In₂Te₅ in Cmc2₁ by rev-vdW-DF2 → formation enthalpy -0.19 eV per atom [observed: In2Te5 (phase not stated): formation enthalpy = -175.3 kJ/mol (298.15 K)]
HfTiO4 in C2 by HSEsol → computed VBM–CBM gap 3.97 eV [observed: HfTiO4 (orthorhombic, Pbcn): optical gap = 3.42 eV (film, annealed, indirect allowed transition, XPS Hf:Ti 0.38:0.62, optical absorption)]
CdZnSe2 in P3m1, (11-20) surface, 8.2 Å film by PBE → CBM depth below vacuum 4.01 eV
matlockite-type BaFI in P4/nmm, Te substituting for I, 1 in 8 by r2SCAN+D3(BJ)-ATM → ΔE_sub 2.65 eV